Simulation summary

YCuZn4 [P-6m2] | r2SCAN meta-GGA | r2SCAN square-wire resistivity ρ (w = 8 nm, T = 300 K): 21.4 μΩ-cm
ReRh3Be16Al4 [P-43m] | r2SCAN meta-GGA | r2SCAN square-wire resistivity ρ (w = 8 nm, T = 300 K): 60.6 μΩ-cm
HfGeAs [P4/nmm] | r2SCAN meta-GGA | r2SCAN square-wire resistivity ρ (w = 8 nm, T = 300 K): 31.8 μΩ-cm
K2NaAu2 [P42/mnm] | r2SCAN meta-GGA | r2SCAN square-wire resistivity ρ (w = 8 nm, T = 300 K): 52.0 μΩ-cm
Na2BaO [P4/nmm] | r2SCAN meta-GGA | r2SCAN square-wire resistivity ρ (w = 8 nm, T = 300 K): 24.6 μΩ-cm
LiZn3 [R32] | r2SCAN meta-GGA | r2SCAN square-wire resistivity ρ (w = 8 nm, T = 300 K): 17.4 μΩ-cm
Ir9Si5 [P-3m1] | r2SCAN meta-GGA | r2SCAN square-wire resistivity ρ (w = 8 nm, T = 300 K): 22.2 μΩ-cm
HfZnGa2 [P4/mmm] | r2SCAN meta-GGA | r2SCAN square-wire resistivity ρ (w = 8 nm, T = 300 K): 25.4 μΩ-cm
MgCu6Zn5 [P-3m1] | r2SCAN meta-GGA | r2SCAN square-wire resistivity ρ (w = 8 nm, T = 300 K): 13.7 μΩ-cm
Zr2NiAs2 [P63/mmc] | r2SCAN meta-GGA | r2SCAN square-wire resistivity ρ (w = 8 nm, T = 300 K): 90.0 μΩ-cm
Hf2O3 [P-4m2] | r2SCAN meta-GGA | r2SCAN square-wire resistivity ρ (w = 8 nm, T = 300 K): 138.7 μΩ-cm
Li2HfPt2Ag [P4/mmm] | r2SCAN meta-GGA | r2SCAN square-wire resistivity ρ (w = 8 nm, T = 300 K): 15.5 μΩ-cm